DFT results

crystal  space group  system  theory  remark  result
TiZrTaSe₆  R3, No. 146  atomically thin sheet, 2 ML  r2SCAN+rVV10  -  N(E) within ~0.2 eV of E_F 0.435 states/eV per atom
Mg4ZnIn5  P-1  -  PBEsol+D3(BJ)  doubtful  N(E) within ~0.2 eV of E_F 0.371 states/eV per atom
(0 0 1)-oriented MnPt₆Ni₅ surface  P2/m, No. 10  t_film = 6.5 Å  PBEsol+SOC  -  N(E) within ~0.2 eV of E_F 1.729 states/eV per atom; highest spin moment of any atom 3.310 μB; maximum on-site orbital magnetic moment (absolute value) 0.074 μB
ScPtSn  -  (110) film, about 9 Å thick, with Pd for the outermost Pt  rMS-RPBEl  -  N(E) within ~0.2 eV of E_F 0.720 states/eV per atom
Fe₄CoGa₂  R3̄m, No. 166  -  DFT-r2SCAN  -  N(E) within ~0.2 eV of E_F 0.606 states/eV per atom; degree of spin polarisation around E_F -42.21 %; highest spin moment of any atom 2.716 μB
TiCoNiGa  F-43m  (110) surface, 6.1 Å film  DFT-PBEsol  -  N(E) within ~0.2 eV of E_F 0.737 states/eV per atom; highest spin moment of any atom 0.000 μB
(1 1 0)-oriented Sr₂MgZn surface  P4/mmm, No. 123  t_film = 11.0 Å  DFT-HSE06  doubtful  N(E) within ~0.2 eV of E_F 0.821 states/eV per atom
(1 1 0)-oriented Mg₄Ga₂N surface  I4₁/amd, No. 141  t_film = 7.5 Å  DFT-r2SCAN  doubtful  N(E) within ~0.2 eV of E_F 0.408 states/eV per atom
(101̄0)-oriented Mg₃PdAl₃Ge₂ surface  P6̄2m, No. 189  t_film = 5.8 Å  DFT-r2SCAN  -  N(E) within ~0.2 eV of E_F 0.317 states/eV per atom
(101̄0)-oriented Rh₃Sn surface  P6₃/mmc, No. 194  t_film = 9.6 Å  OFR2  -  N(E) within ~0.2 eV of E_F 0.902 states/eV per atom
(0 0 1)-oriented ZrInSn surface  Cmcm, No. 63  t_film = 8.3 Å  v2-sregTM  -  N(E) within ~0.2 eV of E_F 0.718 states/eV per atom
(112̄0)-oriented PtSbSe surface  P3m1, No. 156  t_film = 7.8 Å  DFT-PBEsol  -  N(E) within ~0.2 eV of E_F 0.326 states/eV per atom
Y₂Cr₂CSi₂  C2/m, No. 12  -  DFT-PBEsol  -  N(E) within ~0.2 eV of E_F 0.405 states/eV per atom; arithmetic mean of the Voigt and Reuss shear moduli 84.40 GPa; VRH-averaged elastic modulus E 211.8 GPa; Hill-averaged Poisson ratio 0.255; polycrystalline longitudinal elastic wave velocity v_l 6.926 km s⁻¹; transverse sound velocity v_t of the polycrystalline aggregate 3.972 km s⁻¹
(112̄0)-oriented HfZrB₄ surface  P6/mmm, No. 191  t_film = 6.3 Å  HISS+SOC  -  N(E) within ~0.2 eV of E_F 0.279 states/eV per atom
Zr5TiZn6  Cmmm  (010) surface, 6.9 Å film  DFT (LDA)  doubtful  N(E) within ~0.2 eV of E_F 1.029 states/eV per atom
(1 0 0)-oriented Ni₇Si₃ surface  C2/m, No. 12  t_film = 17.9 Å  DFT-r2SCAN  -  N(E) within ~0.2 eV of E_F 0.487 states/eV per atom
Te  Pm-3m  (001) surface, 13.0 Å film  DFT-PBEsol  -  N(E) within ~0.2 eV of E_F 0.531 states/eV per atom
(0 0 1)-oriented Ir₂Co₅ surface  C2/m, No. 12  t_film = 11.2 Å  DFT-PBEsol  doubtful: two programs disagree under PBEsol  N(E) within ~0.2 eV of E_F 1.773 states/eV per atom
(1 0 0)-oriented CaRuSn surface  P4/nmm, No. 129  t_film = 11.3 Å  HISS  -  N(E) within ~0.2 eV of E_F 0.308 states/eV per atom
Co₈Sn  I4/mmm, No. 139  -  DFT-r2SCAN  -  N(E) within ~0.2 eV of E_F 0.632 states/eV per atom; degree of spin polarisation around E_F -54.63 %; highest spin moment of any atom 1.877 μB
(1 0 0)-oriented MgLaRhGe₂ surface  I4̄m2, No. 119  t_film = 6.2 Å  r2SCAN+SOC  -  N(E) within ~0.2 eV of E_F 0.642 states/eV per atom
1T-tantalum carbosulfide  -  atomically thin sheet, 1L  rVV10  -  N(E) within ~0.2 eV of E_F 0.293 states/eV per atom
(1 0 0)-oriented Cr₈N surface  P4₂/mnm, No. 136  t_film = 16.5 Å  DFT-r2SCAN  -  N(E) within ~0.2 eV of E_F 0.862 states/eV per atom
(1 0 1)-oriented Sr₂YCu₃O₆ surface  P4/mmm, No. 123  t_film = 7.1 Å  DFT-HSE06  -  N(E) within ~0.2 eV of E_F 0.243 states/eV per atom
BaGaSnSb3  P21/m  (010) surface, 9.0 Å film  DFT-PBEsol  -  N(E) within ~0.2 eV of E_F 0.231 states/eV per atom
(0 1 0)-oriented TiRh₆Al₅ surface  Cmmm, No. 65  t_film = 6.3 Å  mBEEF  doubtful  N(E) within ~0.2 eV of E_F 0.667 states/eV per atom
(112̄0)-oriented Ti₂TaNbC₃ surface  R3m, No. 160  t_film = 4.6 Å  BLYP  -  N(E) within ~0.2 eV of E_F 0.754 states/eV per atom
(112̄0)-oriented Mn₄GaC₂As surface  P6̄m2, No. 187  t_film = 7.3 Å  DFT-HSE06  -  N(E) within ~0.2 eV of E_F 0.319 states/eV per atom; degree of spin polarisation around E_F 12.08 %; highest spin moment of any atom 3.171 μB
TaMoS₂Se₂  Pmc2₁, No. 26  atomically thin sheet, 1L  r2SCAN+rVV10  -  N(E) within ~0.2 eV of E_F 0.449 states/eV per atom
(1 0 1)-oriented Sc₂HfRu₃ surface  P4/mmm, No. 123  t_film = 12.1 Å  SCAN+rVV10  -  N(E) within ~0.2 eV of E_F 0.598 states/eV per atom
(1 0 0)-oriented niobium(IV) oxide surface  P1̄, No. 2  t_film = 8.3 Å  vdW-DF2  -  N(E) within ~0.2 eV of E_F 0.344 states/eV per atom
Mg7Zn2Al2  C2/m  (100) surface, 10.6 Å film  DFT-r2SCAN  -  N(E) within ~0.2 eV of E_F 0.393 states/eV per atom